Simulation summary

hybrid DFT (HSE06) predicts that the (11-20) surface plane of Ba2Rh (space group P-3m1) (thickness t = 11.1 Å) has a density of electronic states g(E) within roughly 0.2 eV on either side of the Fermi level of 0.662 states/eV per atom.